DFT results

We ran PBEsol+DMFT on W<sub>2</sub>Mo intermetallic in No. 63 and found that its maximum PM-phase persistent d-shell moment is 0.064 μB, its maximum short-time (τ = 0) d-shell moment is 1.715 μB and its mass enhancement m*/m is 1.033. When a nanosheet of zirconium tantalum sulfide (Zr<sub>4</sub>TaS<sub>10</sub>) in No. 12 (1-layer) is calculated with HSE06+D3(BJ), the mean density of states in a window of roughly ±0.2 eV centred on E<sub>F</sub> is 0.198 states/eV per atom.